Computed values

* RbMnH3 (P63/mmc): r2SCAN VB1–VB2 splitting in the spin channel of the VBM 0.00 eV